Calculated properties

| formula | space group | system | functional | result |
|---|---|---|---|---|
| Al2PAs | No. 156 | +1.5% strain applied along the [0001] axis | SevenNet-0+D3(BJ) (machine-learned potential) | mean atomic volume 22 Å³ per atom |
| Al7P2As2Sb3 | No. 160 | - | PBE0 | theoretical smallest direct gap 1.806 eV |